HSE06 hybrid DFT run on tetragonal ordered Ge₀.₂₅Si₀.₇₅ (space group P4̄m2, #115), Mgᵢ, an ordered alloy (remark: a lower state may be missing; a further charge may be stable; this method missed its lab check) finished: highest stable charge = 2 e, lowest stable charge = 0.00 e
rev-vdW-DF2//r²SCAN+rVV10 run on hydroxylated m-ZrO₂(1̄11) surface (4.5 bridging OH/nm²), inhibitor layer of acetylacetone (enol) (bound by Hacac + OH* → C5H7O2* + H2O), 1.33 nm² cell (remark: r2SCAN+rVV10 missed its lab check on layers' densities and losses) finished: reaction energy per added molecule (from 0 to 0.8 per nm²) = -0.80 eV, reaction energy per added molecule (from 0.8 to 1.5 per nm²) = -0.82 eV, reaction energy per added molecule (from 1.5 to 2.3 per nm²) = -0.86 eV, reaction energy per added molecule (from 2.3 to 3 per nm²) = -0.26 eV, reaction energy per added molecule (from 3 to 3.8 per nm²) = 0.57 eV
RPBE//rev-vdW-DF2 run on CH₃CO* dissociation to CH₃C* + O* at the (0001) surface of cobalt (remark: not checked against measurements) finished: reaction energy (each species adsorbed separately) = -0.63 eV
r2SCAN meta-GGA run on substitutional N on the O site in amorphous In-Zn-O (In:Zn = 5:1) (remark: a learned potential made the glass; not checked against measurements, and a related check on crystals missed; a single hole may be bound too weakly) finished: standard deviation over sites of the transition level (+1/0) = 0.35 eV, standard deviation over sites of the transition level (0/-1) = 0.37 eV, standard deviation over sites of the transition level above valence band (+1/0) = 0.42 eV, standard deviation over sites of the transition level above valence band (0/-1) = 0.42 eV
ωB97M-V//ωB97X-D3(BJ) run on the gas-phase dissociation CH2Br⁻ → CH2⁻ + Br (remark: not checked against measurements) finished: dissociation energy at 0 K = 3.60 eV
B2GP-PLYP-D3(BJ)//ωB97X-D3(BJ) run on O₂CH⁻ formation from gaseous Mg(O₂CH)₂ by electron-induced ion-pair dissociation, leaving Mg(O₂CH)⁺ (remark: not checked against measurements) finished: thermochemical threshold energy at 0 K = 9.15 eV
B2GP-PLYP-D3(BJ)//ωB97X-D3(BJ) run on capture of a free electron by vapor-phase Pt(CO)₃ with dissociation to Pt(CO)₂⁻ + CO (remark: not checked against measurements) finished: thermochemical threshold energy at 0 K = 0.11 eV
LAK on r²SCAN geometries run on indium zinc oxide (amorphous, 1 In per 1 Zn), In atom (neighbours O at 2.10, 2.16, 2.17, 2.20, 2.25 and 2.39 Å; nearest metal In at 3.01 Å; 2.65 Å from the defect) at interstitial H (charge 0; as H on metal; nearest metals Zn at 1.7 Å, In at 2.2 Å, Zn at 2.3 Å, In at 2.6 Å and Zn at 2.9 Å) (remark: a learned potential made the glass; the structure isn't a minimum in HSE06; the isotropic part lacks core polarization; this form is never the stable one in HSE06) finished: isotropic ¹¹⁵In hyperfine coupling = -80.9 MHz, principal ¹¹⁵In hyperfine value (smallest in size) = -78.7 MHz, principal ¹¹⁵In hyperfine value (middle in size) = -80.6 MHz, principal ¹¹⁵In hyperfine value (largest in size) = -83.4 MHz
rev-vdW-DF2 run on Cu(CH3N(CH3)CH2CH(CH2)O) adsorbed on Al-terminated θ-CuAl2(001) finished: net Bader charge on the adsorbate = -2.09 e, work function change on adsorption (one adsorbate per 1.46 nm²) = -0.87 eV, highest harmonic wavenumber of the adsorbate = 3045 cm-1
LAK on r²SCAN geometries run on amorphous In-Ga-Zn oxide (In:Ga:Zn = 1:3:6), O atom (bonded to 1 Ga and 2 Zn; 3.85 Å from the defect) at an O vacancy (charge +2; the missing O was bonded to 1 In and 3 Zn; nearest metals Zn at 2.2 Å, In at 2.4 Å, Zn at 2.8 Å, Ga at 3.0 Å and Zn at 3.0 Å) (remark: such values missed their lab check; a learned potential made the glass) finished: quadrupole coupling C_Q of ¹⁷O = 4.97 MHz
HSE06 ΔSCF on r²SCAN geometries run on OZn, F_O–Mg_Zn center, charge +1, atom: Mg with 3 O at 1.93 to 1.94 Å and 1 F at 1.97 Å, part of the defect (remark: such values missed their lab check, which had only other elements; the frozen core may make Mg's shifts 10 to 20% too large) finished: core-level Mg 2p binding-energy shift (relative to Mg on Zn's site at charge 0) = 1.03 eV
ωB97M-V//ωB97X-D3(BJ) run on SnBr⁻(g) → Sn⁻(g) + Br(g) (remark: not checked against measurements) finished: dissociation energy at 0 K = 3.54 eV